DFT results

| Crystal | Space group | Case | Method | Surface energy [J/m2] |
|---|---|---|---|---|
| L12 Pt3Sn | Pm-3m | (111) surface, 9.3 Å film | GGA-PBEsol | 1.50 |